LDA gives an SnS-type monolayer of SnSe (at +2% strain along the zigzag axis with the other axis held, in a form with the polar displacement turned along the zigzag axis, on the polar form's lattice) (remark: not checked against measurements; the polar form is unstable) a total-energy difference E − E(polar) of -3.06 meV per 4-atom cell.

r²SCAN gives monolayer GeS in the SnS structure (at +2% strain along the armchair axis with the other axis held, in a form with the cell's two metals shifted opposite ways, on the polar form's lattice) (remark: not checked against measurements) a total-energy difference E − E(polar) of 251.39 meV per 4-atom cell.